{"compound": "HfTiNbGa", "space_group": "P4mm, #99", "method": "HSE06", "elastic constant C13 [GPa]": 94.62, "elastic constant C33 [GPa]": 167.3, "elastic constant C44 [GPa]": 77.41, "Poisson's ratio (Hill average)": 0.360, "longitudinal speed of sound in a polycrystal [km/s]": 4.433, "transverse speed of sound in a polycrystal [km/s]": 2.072}
{"compound": "CaAl₂Te₄", "space_group": "I422, #97", "method": "PBEsol", "elastic constant C13 [GPa]": 17.20, "elastic constant C33 [GPa]": 85.94, "elastic constant C44 [GPa]": 20.81, "Poisson's ratio (Hill average)": 0.274}
{"compound": "Zr₂AuAg", "space_group": "P4/mmm, #123", "method": "PBEsol", "elastic constant C13 [GPa]": 122.7, "elastic constant C33 [GPa]": 183.8, "elastic constant C44 [GPa]": 75.10, "Drude plasma energy (mean over directions) [eV]": 6.710, "Drude plasma energy (in the basal plane) [eV]": 7.108, "Drude plasma energy (along c) [eV]": 5.834}
{"compound": "ZnScSe₂", "space_group": "P4/mmm, #123", "method": "PBEsol", "elastic constant C13 [GPa]": 46.32, "elastic constant C33 [GPa]": 132.6, "elastic constant C44 [GPa]": 15.56, "Drude plasma energy (mean over directions) [eV]": 5.040, "Drude plasma energy (in the basal plane) [eV]": 5.446, "Drude plasma energy (along c) [eV]": 4.108}
{"compound": "NaLuPo2", "space_group": "R-3m", "method": "PBEsol", "elastic constant C13 [GPa]": 17.79, "elastic constant C33 [GPa]": 41.10, "elastic constant C44 [GPa]": 17.39, "Poisson's ratio (Hill average)": 0.248, "longitudinal speed of sound in a polycrystal [km/s]": 2.588, "transverse speed of sound in a polycrystal [km/s]": 1.498}
{"compound": "In₂SSe₂", "space_group": "I4₁md, #109", "method": "PBEsol", "elastic constant C13 [GPa]": 6.73, "elastic constant C33 [GPa]": 31.35, "elastic constant C44 [GPa]": 10.58, "Poisson's ratio (Hill average)": 0.309, "longitudinal speed of sound in a polycrystal [km/s]": 2.593, "transverse speed of sound in a polycrystal [km/s]": 1.364}
{"compound": "Ti₃TeO₅", "space_group": "P31m, #157", "method": "rVV10", "elastic constant C13 [GPa]": 6.06, "elastic constant C33 [GPa]": 26.62, "elastic constant C44 [GPa]": 2.35, "Poisson's ratio (Hill average)": 0.283}
{"compound": "Ag₃TaS₃Te", "space_group": "R3m, #160", "method": "PBEsol", "elastic constant C13 [GPa]": 20.39, "elastic constant C33 [GPa]": 32.94, "elastic constant C44 [GPa]": 18.00, "Poisson's ratio (Hill average)": 0.286, "longitudinal speed of sound in a polycrystal [km/s]": 2.868, "transverse speed of sound in a polycrystal [km/s]": 1.569}
{"compound": "CuAuAgIn", "space_group": "I-4m2", "method": "PBEsol", "elastic constant C13 [GPa]": 115.5, "elastic constant C33 [GPa]": 155.4, "elastic constant C44 [GPa]": 44.52, "Poisson's ratio (Hill average)": 0.396}
{"compound": "Li₂MgZnSb₂", "space_group": "P4̄m2, #115", "method": "SOGGA", "elastic constant C13 [GPa]": 29.37, "elastic constant C33 [GPa]": 73.78, "elastic constant C44 [GPa]": 30.60, "Poisson's ratio (Hill average)": 0.245, "longitudinal speed of sound in a polycrystal [km/s]": 4.299, "transverse speed of sound in a polycrystal [km/s]": 2.498}
{"compound": "CaZn₂Al", "space_group": "R3̄m, #166", "method": "PBEsol", "elastic constant C13 [GPa]": 28.43, "elastic constant C33 [GPa]": 59.03, "elastic constant C44 [GPa]": 25.27, "Drude plasma energy (mean over directions) [eV]": 5.896, "Drude plasma energy (in the basal plane) [eV]": 6.368, "Drude plasma energy (along c) [eV]": 4.814}
{"compound": "SrLaNi₂N₂", "space_group": "P4̄m2, #115", "method": "PBEsol", "elastic constant C13 [GPa]": 64.74, "elastic constant C33 [GPa]": 171.6, "elastic constant C44 [GPa]": 39.93, "largest spin moment on one atom [μB]": 0.115, "Poisson's ratio (Hill average)": 0.316, "longitudinal speed of sound in a polycrystal [km/s]": 5.344}
{"compound": "LuRhH₆", "space_group": "R3̄m, #166", "method": "SG4", "elastic constant C13 [GPa]": 53.38, "elastic constant C33 [GPa]": 141.8, "elastic constant C44 [GPa]": 40.79, "Poisson's ratio (Hill average)": 0.261, "longitudinal speed of sound in a polycrystal [km/s]": 4.523, "transverse speed of sound in a polycrystal [km/s]": 2.574}
{"compound": "YNi₂Zn", "space_group": "R3̄m, #166", "method": "HSE06", "elastic constant C13 [GPa]": 54.47, "elastic constant C33 [GPa]": 124.0, "elastic constant C44 [GPa]": 29.49, "Poisson's ratio (Hill average)": 0.321, "longitudinal speed of sound in a polycrystal [km/s]": 4.557, "transverse speed of sound in a polycrystal [km/s]": 2.342}
{"compound": "NbPt2Ni", "space_group": "I-4m2", "method": "PBEsol", "elastic constant C13 [GPa]": 206.2, "elastic constant C33 [GPa]": 381.8, "elastic constant C44 [GPa]": 131.3, "Drude plasma energy (mean over directions) [eV]": 4.388, "Drude plasma energy (in the basal plane) [eV]": 4.464, "Drude plasma energy (along c) [eV]": 4.233}
{"compound": "Hf₂Al", "space_group": "I4/mmm, #139", "method": "LDA", "elastic constant C13 [GPa]": 122.3, "elastic constant C33 [GPa]": 132.2, "elastic constant C44 [GPa]": 118.0, "Poisson's ratio (Hill average)": 0.352, "longitudinal speed of sound in a polycrystal [km/s]": 4.006, "transverse speed of sound in a polycrystal [km/s]": 1.917}